DFT results

noncrystalline HfO₂ having OH at an areal density of 6.7 per nm², plus the surface species produced by Ru(dmbd)(CO)₃ → Ru(dmbd)(CO)₂* + CO, reaction Ru(dmbd)(CO)2* + H2 → RuH(CO)2(dmbd·H)*, at a gas pressure of 10 Pa, in a 1.19 nm² simulation cell; transition-state theory on r2SCAN+rVV10 (remark: not checked against measurements; one patch of a glass that a learned potential made; the precursor's own reaction is doubtful); lg(r_net / s⁻¹) per site, competing pathways excluded, T = 150 °C: -15.3; lg(r_net / s⁻¹) per site, competing pathways excluded, T = 250 °C: -11.9; lg(r_net / s⁻¹) per site, competing pathways excluded, T = 350 °C: -9.6; lg(r_net / s⁻¹) per site, competing pathways excluded, T = 450 °C: -8.1